near-interface Ga dangling bond backed by three N, Si₃N₄ on the polar faces of GaN, 0.6 Å into the GaN from interface 1, the Ga face, (0001), of GaN against Si3N4, total charge 0, reaction: Ga-H → bare Ga + H on a nearby anion / r²SCAN + transition-state theory with a kT/h prefactor (remark: one path at one site in one model; a route with other bond changes is lower; not checked against measurements) / log10 of the zero-point-corrected forward rate per second (at 125 °C) -18.9 / log10 of the zero-point-corrected forward rate per second (at 400 °C) -5.7 / log10 of the zero-point-corrected reverse rate per second (at 125 °C) -1.3 / log10 of the zero-point-corrected reverse rate per second (at 400 °C) 4.7
gaseous TeF3, name: tellurium trifluoride / binary-encounter-Bethe (BEB) theory on Hartree-Fock orbitals with an ωB97M-V threshold (remark: not checked against measurements) / peak total electron-impact ionization cross section 6.37 Å² / electron energy at the peak of the ionization cross section 105 eV
clean TiN(100) surface after addition of 2.8 O/nm², recoil ejection of TiO from the surface, 0.71 nm² cell, 0 K, initial velocity along the outward normal given to the whole TiO unit, which is anchored by 5 Ti-N bonds and whose Ti sits 1.65 Å below the top atom / r²SCAN+rVV10 on r²SCAN geometries (remark: not checked against measurements) / frozen-atom removal energy (to take neutral TiO far away with every atom frozen) 7.74 eV
In on Sn's site in free-standing monolayer SnS (puckered) / HSE06 (remark: not checked against measurements) / formation energy when neutral (from solid In and α-Sn) 0.46 eV
LuPtP (space group P6̄m2, #187), DFT-r2SCAN optimised crystal structure / r²SCAN + Boltzmann transport with a constant mean free path (remark: this method missed its lab check; the lattice has imaginary phonons at 295 K in one or more functionals; a component's sign depends on the scattering that is assumed) / ordinary weak-field Hall coefficient at 295 K (negative if electron-like) (field along a) -0.319 ×10⁻¹⁰ m³/C / ordinary weak-field Hall coefficient at 295 K (negative if electron-like) (field along c) 10.2 ×10⁻¹⁰ m³/C / ordinary weak-field Hall coefficient at 295 K (negative if electron-like) (averaged over directions) 3.20 ×10⁻¹⁰ m³/C
Al(C₂H₅)₂Cl on Al/Rh-terminated RhAl(110) / rev-vdW-DF2 / zero-point energy change on adsorption 0.01 eV / net Bader charge on the adsorbate 0.15 e / work function change on adsorption (one adsorbate per 1.01 nm²) -0.30 eV / highest harmonic wavenumber of the adsorbate 2985 cm-1
reaction MoOCl4(g) + 5/2 Si2H6(g) → MoSi2(s) + 2 SiCl2(g) + SiO(g) + 15/2 H2(g) / rev-vdW-DF2 (remark: this method missed its lab check, putting depositions too far uphill) / electronic reaction energy -0.38 eV / reaction free energy with each gas at 1 bar (200 °C) -4.67 eV / reaction free energy with each gas at 1 bar (300 °C) -5.47 eV / reaction free energy with each gas at 1 bar (400 °C) -6.28 eV
the gas-phase dissociation CHF2 → CF2 + H / r²SCAN-D4//ωB97X-D3(BJ) (remark: not checked against measurements) / bond dissociation energy at 0 K 2.96 eV
low-density a-InGaZnO₄ (ρ = 4.75 g/cm³), Zn atom (bonded to 4 O; 3.58 Å from the defect) (the higher in coupling of 2 such) at interstitial H (charge -1; as H on metal; nearest metals Ga at 1.7 Å, In at 2.0 Å, In at 2.4 Å, In at 3.2 Å and Ga at 3.4 Å) / HSE06 on r²SCAN geometries (remark: such values missed their lab check; a learned potential made the glass; usually not the lowest form at this charge) / quadrupole coupling C_Q of ⁶⁷Zn 23.7 MHz
gas-phase dissociation c-C4F8O⁺ → C4F7O (SMILES F[C]1OC(F)(F)C(F)(F)C1(F)F) + F⁺, parent molecule: octafluorotetrahydrofuran / ωB97M-V//ωB97X-D3(BJ) (remark: not checked against measurements) / dissociation energy at 0 K 10.86 eV
bare Mo(110), reaction MoO2(acac)2 → MoO(acac)2* + O* (MoO2(acac)2 = bis(acetylacetonato)dioxomolybdenum) at a full inhibitor layer of aniline (bound by aniline → C6H6N* + ½ H2; 2.6 per nm²), 1.54 nm² cell, gas at 10 Pa / transition-state theory on r²SCAN+rVV10 (remark: not checked against measurements; from a constrained structure, not a true saddle; the product can fall back, so it assumes a further step that takes 1 s; with estimated vibrations) / log10 of the net rate per site in s⁻¹, ignoring competing reactions (150 °C) -0.9 / log10 of the net rate per site in s⁻¹, ignoring competing reactions (250 °C) -1.8 / log10 of the net rate per site in s⁻¹, ignoring competing reactions (350 °C) -3.9
a-Al₂O₃, reaction Al-O + H2 → Al-H + H-O of one molecule with one Al-O bond, for one 1.72 Å Al–O bond chosen for its low-energy transition state, attacked Al coordinated by 4 O, leaving O by 3 Al, Al–O–Al angles 127° and 148° to that bond / rev-vdW-DF2 on r²SCAN+rVV10 geometries (remark: barely checked against measurements; a learned potential made the glass; other bonds change too; probably about 0.2 eV too low, to judge by coupled cluster on molecules; the search is unsure in glasses with a metal; the attacked bond doesn't fully break; a higher saddle may lie on the way) / activation barrier (from the molecule's lowest state beside the bond) 0.81 eV
Rh₄F₂₀(s) → Rh₄F₂₀(g), molecular solid crystallizing in P21/c, primitive cell containing 2 formula units / rev-vdW-DF2 (remark: this method missed its lab check on differences between like compounds; probably too high, as the crystal has no thermal expansion or disorder; the crystal's vibrations may need more k-points; a free molecule has an imaginary mode; a free molecule's electronic state is unsure) / sublimation entropy at 298 K and 1 bar 251 J/(mol K)
S-decorated O vacancy near the interface of amorphous Al₂O₃ on amorphous InGaZnO₄, 2.4 Å deep in a-InGaZnO₄, measured from interface 1 / HSE06 (remark: one site in one model; a nearby site is lower; a lower state of another sort isn't counted; a lower structure may be missing; includes a wider rearrangement of the stack; not checked against measurements) / binding energy (positive if bound) relative to a free S atom (charge +2 before and after) 2.99 eV / binding energy (positive if bound) relative to a free S atom (Fermi level at the VBM of amorphous InGaZnO4) 6.63 eV / binding energy (positive if bound) relative to a free S atom (Fermi level at mid-gap of amorphous InGaZnO4) 4.01 eV
beta-Ga2O3 (space group C2/m), interstitial O, charge -2, atom: Ga with 5 O at 1.84 to 2.05 Å, 2.1 Å from the defect / r²SCAN / Bader charge of Ga (ground state) 1.95 e / change in the Bader charge of Ga (from the perfect crystal) 0.04 e
amorphous SiO₂ with an OH coverage of 4.1 nm⁻², etch step (*O)3Si(OH) + HF(g) → (*O)3SiF + H2O(g) (HF replacing OH, with a neighbouring group of the surface as the proton's relay), 1.45 nm² cell, Si site starting with 1.59, 1.61, 1.64 and 1.65 Å bonds to O / ωB97M-V//r²SCAN+rVV10 with a CCSD(T) cluster correction (remark: not checked against measurements; one patch of a glass that a learned potential made; one site of one small amorphous model; the surface is metastable, as it has a lower form) / adsorption energy before reaction (negative if bound) -0.68 eV / reaction energy (from the separated reactants to the separated products) -0.34 eV / reaction energy (from the separated reactants to the adsorbed products, before desorption) -0.37 eV / desorption energy of the gaseous product 0.03 eV